Simulation summary

crystal, symmetry, case, theory, remark, total magnetic moment per atom [μB/atom]
LaCrOSe2, C2/m, "(010) surface, 5.8 Å film", PBEsol, -, 0.7
Mn3Ga2Al, Cmmm, -, HSE06, -, 1.8
FeCoNi3(001) surface, Cmcm, slab thickness = 6.9 Å, PBEsol, -, 1.3
V2FeS4, C2/m, -, BLYP, -, 0.4
VHfTaO6, P4_2nm, -, HSE06, -, 0.2
Fe3Ga2(10-11) surface, R-3m, slab thickness = 6.7 Å, PBEsol+SOC, -, 1.4
V4O2HF7, P1, -, r2SCAN, -, 0.6
Ti3RuZn2, -, "slab cut parallel to the (101) plane, ~9 Å thick ({310} of the parent cubic lattice), outermost Ti replaced by Nb", HSE06, -, 0.1
Ba2ZrMnO6, Fm-3m, -, PBEsol, not the ground state, 0.3
Co2ZnAl3(101) surface, P4/mmm, slab thickness = 5.5 Å, LDA, -, 0.0
Co8Ni2Pt, C2/m, -, SOGGA, -, 1.4
Sc2Fe2CSn2, C2/m, -, HSE06, -, 0.8
USbSe, P4/nmm, "(100) surface, 10.2 Å film", LDA, -, 0.8
RhCo, I4_1/amd, -, EV93, -, 1.3
Ti2FeAl3, P6_3/mmc, -, LDA, -, 0.0
RbUAuTe3, Cmcm, -, HSE06, -, 0.3